crystal	symmetry	method	result	experiment
tetragonal ThMnRhP2	P42/mmc	r²SCAN	calculated density 8.78 g/cm^3; decomposition energy ΔEd (compound minus competing phases) 81 meV atom⁻¹; cohesion energy 5.34 eV atom⁻¹; Fermi-level density of states 0.53 per eV per atom	-
tetragonal TlAlF4	P4/mmm	r2SCAN+rVV10	calculated density 6.19 g/cm^3; cohesion energy 4.89 eV atom⁻¹	density = 6.09 g/cm³ (tetragonal)
orthorhombic CsNiClF2	Ama2	r2SCAN+U+rVV10	calculated density 4.18 g/cm^3; decomposition energy ΔEd (compound minus competing phases) 58 meV atom⁻¹	-
hexagonal close-packed Zn	-	r²SCAN	calculated density 7.57 g/cm^3; cohesion energy 1.47 eV atom⁻¹; Fermi-level density of states 0.18 per eV per atom	density = 7.14 g/cm³ (distorted hcp, 298 K), cohesive energy = 1.35 eV per atom (hcp)